Computed values

VInSbF6 (space group P3), neutral F vacancy (2-fold site), 27-atom cell; rVV10; net μ_spin per cell 8 μ_B; maximum local spin moment 2.112 μ_B